{"compound": "ZrSnSSe3", "system": "two-dimensional structure, uniaxial strain of +3.6% parallel to the shortest primitive vector, no Poisson relaxation", "method": "HSE03", "E_vac − E_CBM [eV]": 6.4}
{"compound": "AlCl3", "system": "sheet, +1% biaxial strain in its plane", "method": "GGA-PBEsol", "E_vac − E_CBM [eV]": 2.4}
{"compound": "BiSbSeTe2", "system": "two-dimensional structure, +3.2% in-plane uniaxial strain perpendicular to the shortest lattice vector, other dimensions fixed", "method": "GGA-PBE", "remark": "doubtful", "E_vac − E_CBM [eV]": 4.8}
{"compound": "ordered W0.5Mo0.5Se1.5Te0.5", "system": "two-dimensional structure, uniaxial Δa/a_0 = +0.75%, with a the shortest lattice vector", "method": "rev-vdW-DF2", "remark": "doubtful", "E_vac − E_CBM [eV]": 4.2}
{"compound": "ZrSnS4", "system": "two-dimensional structure", "method": "HSEsol", "E_vac − E_CBM [eV]": 6.2}
{"compound": "ordered AlTe0.25Se0.25S0.5", "system": "two-dimensional structure", "method": "BLYP", "remark": "doubtful", "E_vac − E_CBM [eV]": 3.6}
{"compound": "ordered WSe0.5Te1.5", "system": "two-dimensional structure", "method": "DFT-LDA", "remark": "doubtful", "E_vac − E_CBM [eV]": 3.6}
{"compound": "ordered GeS0.5Se0.5", "system": "two-dimensional structure", "method": "HSE", "E_vac − E_CBM [eV]": 3.0}
{"compound": "WMoSe4", "system": "sheet, +1.6% biaxial strain in its plane", "method": "optB86b-vdW", "E_vac − E_CBM [eV]": 4.2}
{"compound": "MgSnS2", "system": "two-dimensional structure, uniaxial Δa/a_0 = +1%, with a the shortest lattice vector", "method": "r²SCAN", "remark": "doubtful", "E_vac − E_CBM [eV]": 4.4}
{"compound": "TiSeTe", "system": "two-dimensional structure", "method": "r²SCAN", "remark": "doubtful", "E_vac − E_CBM [eV]": 5.2}
{"compound": "bismuth telluride", "system": "two-dimensional structure", "method": "LAK", "E_vac − E_CBM [eV]": 4.4}